| compound | space group | theory | total magnetic moment per atom [μ_B/atom] |
|---|---|---|---|
| InP (indium phosphide) | P4_2/mnm, no. 136 | r2SCAN+rVV10 | 0.00 |
| EuPdSb | Pnma, no. 62 | r²SCAN | 0.00 |
| LiGeReO6 | P312, no. 149 | r²SCAN | 0.00 |
| CaHf2SnO6 | R-3, no. 148 | PBE | 0.00 |
| Tl2SnCl6 | Fm-3m | r2SCAN+rVV10 | 0.00 |
| LuIrOSe2 | P-3m1, no. 164 | vdW-DF-cx | 0.00 |
| Rb2CoVCl6 | Pnnm, no. 58 | r²SCAN | 0.00 |
| LiRhTl2 | Fm-3m, no. 225 | r²SCAN | 0.00 |